Computed values

r2SCAN run on Mg₂LaSnGe, (100)-oriented film, approx. thickness 9 Å, Cd instead of the outermost Mg finished: computed VBM–CBM gap = 0.00 eV
HSE06 run on InAlSe₂(010) surface (No. 2), t_film = 5.0 Å finished: computed VBM–CBM gap = 2.16 eV
r2SCAN+SOC run on Pt₇Ag₂ (No. 162) finished: computed VBM–CBM gap = 0.00 eV
HISS+SOC run on In2HfO5 (Cmcm), (001) surface, 16.1 Å film finished: computed VBM–CBM gap = 4.49 eV
HSE06 run on Pd2B (Pnnm), (010) surface, 7.6 Å film finished: computed VBM–CBM gap = 0.00 eV
HSE06 run on Fe₂Co₃Ga(10-10) surface (No. 164), t_film = 6.9 Å finished: computed VBM–CBM gap = 0.00 eV
r2SCAN+D3(BJ) run on Cs₂SnBrI₃(100) surface (No. 71), t_film = 11.5 Å finished: computed VBM–CBM gap = 1.49 eV
HSE06 run on Zr₆SiSb₂(10-10) surface (No. 189), t_film = 6.5 Å finished: computed VBM–CBM gap = 0.00 eV
HSE06 run on MnFe₃Ni (No. 160) finished: computed VBM–CBM gap = 0.00 eV
HSEsol run on gallium dibromide, (001)-oriented film, approx. thickness 10 Å, Cl instead of the outermost Br finished: computed VBM–CBM gap = 4.10 eV
optB88-vdW run on SrMgAl4 (P6/mmm), (10-10) surface, 4.0 Å film finished: computed VBM–CBM gap = 0.00 eV
BEEF-vdW run on Cd5S3SeTe (Imm2), (010) surface, 4.3 Å film finished: computed VBM–CBM gap = 1.47 eV
HSE06 run on AgCd2AlS4 (I-42m), (100) surface, 5.7 Å film finished: computed VBM–CBM gap = 2.48 eV
HSE06 run on Y4ScSe4 (I4/m) finished: computed VBM–CBM gap = 0.00 eV
PBEsol run on Ti4CoAg (P4/mmm), (110) surface, 8.3 Å film finished: computed VBM–CBM gap = 0.00 eV
HSE06 run on Mn₄AuC₂As(11-20) surface (No. 187), t_film = 7.4 Å finished: computed VBM–CBM gap = 0.00 eV
r2SCAN run on Ru₂AlP(100) surface (No. 63), t_film = 6.1 Å finished: computed VBM–CBM gap = 0.00 eV
HSE06 run on CaCo₂P₂, (100)-oriented film, ~8 Å thick, indexed on the ordered crystal's axes, outermost Ca replaced by Sr finished: computed VBM–CBM gap = 0.00 eV
vdW-DF-cx run on RbClF (No. 139) finished: computed VBM–CBM gap = 2.75 eV
HISS run on CdGa₂HfO₆(11-20) surface (No. 164), t_film = 5.1 Å finished: computed VBM–CBM gap = 4.39 eV
PBEsol run on RhCo (P2/m), (001) surface, 18.9 Å film finished: computed VBM–CBM gap = 0.00 eV
HSE06 run on MgAc2O4 (I4/mmm) finished: computed VBM–CBM gap = 3.86 eV
HSE06 run on TaAu₅(10-10) surface (No. 189), t_film = 8.5 Å finished: computed VBM–CBM gap = 0.00 eV
PBEsol run on BaSrCo₃O₅ (No. 44) finished: computed VBM–CBM gap = 0.00 eV
HSE12s run on AgCd₂AlO₄(100) surface (No. 121), t_film = 7.6 Å finished: computed VBM–CBM gap = 1.80 eV
WC run on BeHg₄Te₅, (010)-oriented film, ~9 Å thick, indexed on the ordered crystal's axes, outermost Te replaced by S finished: computed VBM–CBM gap = 0.60 eV
HSE06 run on FeCo₂Pt (No. 119) finished: computed VBM–CBM gap = 0.00 eV
HSE06 run on Zr₄Co(010) surface (No. 72), t_film = 18.9 Å finished: computed VBM–CBM gap = 0.00 eV
HSE12s run on chromium disilicide (No. 70) finished: computed VBM–CBM gap = 0.60 eV; vs experiment: CrSi2 (hexagonal): band gap = 0.35 eV (indirect, optical measurements)
r2SCAN+SOC run on Ti₂HfMoC₄(010) surface (No. 12), t_film = 6.2 Å finished: computed VBM–CBM gap = 0.00 eV
HSE03 run on RbPdF6 (R-3m), (11-20) surface, 7.7 Å film finished: computed VBM–CBM gap = 0.00 eV
HSE06 run on tetragonal zirconia finished: computed VBM–CBM gap = 5.74 eV; vs experiment: band gap = 5.8 eV (tetragonal)